## BaHfSe$_3$ in P$\bar{1}$
HSE06 results
calculated energy gap: 0.90 eV

## MnPtSe$_4$ in C2/m, free-standing 2D crystal, 1L
TM results
remark: not the ground state
calculated energy gap: 0.41 eV

## In$_3$TiZr$_4$ in I4/mmm
r2SCAN results
calculated energy gap: 0.00 eV

## Nb5Mn in P4/mmm, (101) surface, 9.1 Å film
r2SCAN results
calculated energy gap: 0.00 eV

## GeHgMgP$_4$Pb in I$\bar{4}$
rSCAN results
calculated energy gap: 0.43 eV

## S$_2$Sc$_3$Se in Immm, (001) face, film 22.2 angstroms in thickness
HSE06 results
calculated energy gap: 0.00 eV

## Ni$_5$PPt$_6$ in Immm, (001) face, film 17.2 angstroms in thickness
HSE06 results
calculated energy gap: 0.00 eV

## Ti2Ta2C3 in C2/m, (001) surface, 10.4 Å film
r2SCAN results
calculated energy gap: 0.00 eV